Q: What does r2SCAN+rVV10 give for the band of the bend of OH bonded to Ga and In (mixed with the bend of OH bonded to two Zn; the 3rd highest in wavenumber of 3 such; 2 modes per cell) at the reacting site before the step O-H* + O-SiH2(NEt2)* → (O)2SiH2* + HNEt2 (earlier: SiH2(NEt2)2 binds at O-H and loses NEt2 as HNEt2) on amorphous InGaZnO4 with 6.9 OH per nm² (1.2 nm² cell) (remark: not checked against measurements; one small patch, and a learned potential made the glass)?
A: The I_IR per cell (E ⊥ surface) is 27 km/mol.

Task: estimate the r2SCAN with HSE06 band edges result for the point defect Rh_C in silicon carbodiimide nitride (Si2CN4) in Aea2, #41 (remark: a further charge may be stable).
Answer: highest stable charge state 1 e

Q: What does TASK on r2SCAN geometries give for Ge-doped Zn2SnO4 (P4122), 12.5% Ge_Zn, 3.1×10²¹ cm⁻³ (periodic array of neutral dopants, site beside 4 O, at the undoped r2SCAN lattice, site symmetry 2, no spin-orbit coupling) (remark: not checked against measurements; another form is close in energy, and other methods may prefer it)?
A: The mean energy of the Ge p level in the conduction band above the valence band edge is 7.19 eV, the bottom of the Ge p level in the conduction band (above the valence band edge) is 6.71 eV, the top of the Ge p level in the conduction band above the valence band edge is 7.79 eV, the Ge p level filling (conduction band) is 0.0 % and the share on Ge of the Ge p level in the conduction band is 30 %.

Q: What does harmonic transition-state theory on RPBE//rev-vdW-DF2 give for the decomposition of adsorbed Si2Cl6 to adsorbed SiCl2SiCl3 and adsorbed Cl on silicon-terminated tetragonal MoSi2(112) with 16.9 extra silicon atoms preadsorbed per square nanometer (1.24 nm² cell) (remark: the surface itself rearranges; the layer rearranges into a lower form than its reference; the layer has a lower arrangement that the search missed; counts from the reactant's rearranged layer; DFT didn't follow the whole path; may be too fast, as any rise to the separated fragments isn't counted; the reactant is unbound in this method, so this means little)?
A: The log10 k_f(200 °C) in s⁻¹ is 5.0, the log10 k_f(300 °C) in s⁻¹ is 6.2 and the log10 k_f(400 °C) in s⁻¹ is 7.1.

Q: What does PBEsol + non-self-consistent spin-orbit coupling on rescaled r2SCAN geometries give for a freestanding 1.88 nm thick membrane with (101) surface orientation, made of Al3Hf in I4/mmm, #139 (D022 structure, 21 atomic layers, both faces Al-terminated and cut 0.90 Å above the next Al layer) (remark: partly reconstructed from the ideal cut)?
A: The N(E_F) is 0.282 states/(eV atom).

Task: estimate the PBEsol result for HfO2:Be (Pca2₁, 3.12% cation-site substitution, 1.56% of O sites vacant for charge balance) ((001) film at 0% biaxial strain, one quasi-random Hf31BeO63 cell, lowest unconstrained path found for polarization reversal in 32 formula units) (remark: not checked against measurements).
Answer: ferroelectric switching energy barrier 43.9 meV per formula unit

Task: estimate the DD-PBE0 on HSE06 geometries result for the Sc_Ga–Mn_Ga pair in gallium nitride (GaN) (charge 0, spin 2, about Cs symmetry, nucleus: Mn with 4 N at 1.92 to 2.04 Å, part of the defect and with the most spin) (remark: transition-metal guests' couplings missed their lab check; the orbital term is left out, and may be large).
Answer: isotropic hyperfine constant a of ⁵⁵Mn -96.0 MHz and axial hyperfine constant b(⁵⁵Mn) (A∥ = A_iso + 2b) 21.3 MHz

Task: estimate the harmonic transition-state theory on r2SCAN+rVV10//rev-vdW-DF2 result for the reaction Rh(acac)(cod)* + O* → Rh(cyclo[CCH2CH2CHCHCH2CH2CH])(acac)* + OH* on Rh(211) (acac: acetylacetonate, cod: 1,5-cyclooctadiene) (remark: the same calculation in rev-vdW-DF2 missed its lab check on barriers; an adsorbate's ring lies on the surface, and has nearly left its metal; the slab's lower magnetic state isn't used).
Answer: log10 of the backward rate constant in site⁻¹ s⁻¹ at 300 °C and unit coverages -3.2

Q: What does r2SCAN give for the point defect Au_Ga in β-gallium oxide (on the Ga site with 6 O neighbours at a mean 2.00 Å, net spin 1 μB at charge -1 and 0 μB at charge -2) (remark: it has rearranged away from the named sites; from an extrapolated curve; such values missed their lab check)?
A: The Franck–Condon relaxation energy in charge state -2 after a vertical transition from charge state -1 is 1.68 eV.

Task: estimate the LAK with a full core hole on r2SCAN geometries result for an O atom (neighbours In at 2.16 Å (which has 6 O), In at 2.16 Å (6 O), In at 2.18 Å (6 O), In at 2.19 Å (5 O); 3.65 Å from the defect) at an O vacancy (charge +2; the missing O was bonded to 2 In and 1 Ga; nearest metals Ga at 2.1 Å, In at 2.4 Å, In at 2.4 Å, Zn at 2.9 Å and In at 3.5 Å) in amorphous multicomponent oxide with In, Ga and Zn cations in a mole ratio of 10:1:1 (remark: such values missed their lab check; a learned potential made the glass).
Answer: E_onset(with defect) − E_onset(without defect) for the same atom's O K-edge absorption -0.18 eV and O K-edge NEXAFS centroid shift referenced to the same atom without the defect -0.03 eV

Q: What does ωB97X-D3(BJ) give for the oxidative addition Mo(CH2CHCHCH2)2(g) + CH4(g) → MoH(CH2CHCHCH2)2(CH3)(g)?
A: The S(TS) − ΣS(isolated starting reactants) at 298 K and 1 bar for step 2 of 2 on the singlet path is -168.8 J/(mol K) and the zero-point correction to the barrier measured from the separated reactants for step 2 of 2 on the singlet pathway is 5.4 kJ mol⁻¹.

Task: estimate the HSE06 result for the V_O–Ca_Hf pair in monoclinic hafnium oxide (charge -1, spin 1/2, on the O site with 3 Hf at a mean 2.08 Å, about C1 symmetry, nucleus: Ca with 6 O at 2.18 to 2.35 Å, part of the defect, 4.01 Å from the atom with the most spin) (remark: the isotropic part lacks core polarization).
Answer: Ca-43 hyperfine principal value with the smallest modulus -17.0 MHz, principal ⁴³Ca hyperfine coupling of middle magnitude -17.3 MHz and Ca-43 hyperfine principal value with the largest modulus -23.8 MHz

Q: What does rev-vdW-DF2 give for CH2CHCH2 adsorbed on Al/Ir-terminated IrAl(110) precovered with 3.9 Al per nm² (1.02 nm² cell)?
A: The net QTAIM charge on the adsorbate is -0.87 e, the work function change upon adsorption, ΔΦ is -0.69 eV and the upper end of the adsorbate's harmonic vibrational spectrum is 3054 1/cm.

Task: estimate the LDA result for polar orthorhombic (Pca21) ZrO2 with uncompensated vacancies on 1.56% of the O sites ((111) film at -2% biaxial strain, Zr32O63 cell, lowest unconstrained path found for polarization reversal in 32 formula units) (remark: not checked against measurements; a path that begins at a vacancy wasn't tried).
Answer: ferroelectric switching energy barrier 25.0 meV per formula unit

Q: What does HSE06 on r2SCAN geometries give for an O atom (bonded to 4 In; 3.55 Å from the defect) at an O vacancy (charge +2; the missing O was bonded to 2 In and 1 Ga; nearest metals Ga at 1.9 Å, In at 2.5 Å, In at 2.8 Å, In at 3.2 Å and In at 3.6 Å) in In-Ga-O in the amorphous phase (In:Ga at. ratio 2:1) (remark: such values missed their lab check; a learned potential made the glass; includes a lasting rearrangement of the glass)?
A: The ¹⁷O C_Q is -2.15 MHz.

Task: estimate the G0W0@ωB97X-D3(BJ)//ωB97X-D3(BJ) result for gaseous Hf(OiPr)3 (name: triisopropoxohafnium) (remark: not checked against measurements).
Answer: electron binding energy of occupied level 1, numbered downward from the highest with degenerate levels taken together 6.0 eV, electron binding energy of occupied level 2, numbered downward from the highest with degenerate levels taken together 9.9 eV, electron binding energy of occupied level 3, numbered downward from the highest with degenerate levels taken together 10.1 eV, electron binding energy of occupied level 4, numbered downward from the highest with degenerate levels taken together 10.4 eV, electron binding energy of occupied level 5, numbered downward from the highest with degenerate levels taken together 12.8 eV and electron binding energy of occupied level 6, numbered downward from the highest with degenerate levels taken together 13.4 eV